First-principles data

[PBEsol] Cd2MgS3 (Cc): mean Mg-site bond distance (CN = 4) = 2.444 Å
[r²SCAN] PbMg2ZnSe4 (Pm): mean Mg-site bond distance (CN = 4) = 2.600 Å
[HSE06] monoclinic Mg2HgZnS4 (magnesium mercury zinc sulfide) (#8): mean Mg-site bond distance (CN = 4) = 2.446 Å
[PBEsol] monoclinic Mg6TeSe5 (#12): mean Mg-site bond distance (CN = 4) = 2.741 Å